Simulation summary

Crystal & Case & Method & ΔE vs. the undeformed cell [meV/atom] & Mean in-plane stress σ∥ (positive = tensile) [GPa] \\
\hline
zinc-blende SiGe & ε_biax = +1.2% in the (110) plane & MS2 & 4.050 & 2.381 \\